First-principles data

Formula & Functional & Result \\
\hline
Sn in place of one Ir atom in the top plane of the Ir(111) surface & rev-vdW-DF2 & Δz of Sn from the topmost clean-surface atoms (positive outward) 0.50 Å; off-centre displacement of the tin atom 0.50 Å; distance between Sn and the closest Ir atom 2.83 Å; Bader charge on Sn 0.74 e; maximum host-atom displacement 0.05 Å \\
Si-terminated CoSi2(111) slab with one Sn atom substituted for Si in its uppermost atomic plane & rev-vdW-DF2 & Δz of Sn from the topmost clean-surface atoms (positive outward) 0.64 Å; off-centre displacement of the tin atom 0.64 Å; distance between Sn and the closest Co atom 2.57 Å; distance between Sn and the closest Si atom 3.02 Å; Bader charge on Sn 0.43 e; maximum host-atom displacement 0.04 Å \\
Sn in place of one Ru atom in the top plane of the stepped Ru(10-15) surface & rev-vdW-DF2 & Δz of Sn from the topmost clean-surface atoms (positive outward) 0.38 Å; off-centre displacement of the tin atom 0.38 Å; distance between Sn and the closest Ru atom 2.80 Å; Bader charge on Sn 0.28 e; maximum host-atom displacement 0.10 Å \\